PbCd2SrTeSe3 (space group Pm) by LDA → formation energy -0.79 eV/atom
SnTi2PbO6 (space group Amm2) by HSE06 → theoretical smallest direct gap 2.476 eV
GaZn3Ti2 (space group Pmm2) by HSE06 → density of states within about 0.2 eV of the Fermi level 0.358 states/eV per atom
Cd6Te5Se (space group P31m) by PBEsol (remark: doubtful) → static dielectric constant 11.5
ordered MgS0.25Te0.75 (space group R3m) by evGW0@r2SCAN → theoretical band gap 3.45 eV
Cd2MnS3 (space group P63mc) by MACE-MPA-0 (machine-learned potential) (remark: not the ground state) → formation energy -0.62 eV/atom
In2Li2Se3Te (space group C2) by HISS → theoretical band gap 2.70 eV
ZnCdMg2Te4 (space group R3m) by PBEsol → elastic Debye temperature 180.4 K